First-principles data

orthorhombic TlScO2 in Ima2
functional: PBEsol
V/N: 17.6 Å³ per atom